Computed values

## NpAsTe in P4/nmm
PBEsol+SOC results
net spin moment: 1.06 μ_B/atom

## Co4Pd3Ni in Immm
r2SCAN results
net spin moment: 1.18 μ_B/atom